DFT results

r²SCAN + spin-orbit coupling run on FeSi-type PdAl, r²SCAN geometry finished: ρλ at constant λ = 18.6 ×10⁻¹⁶ Ω m²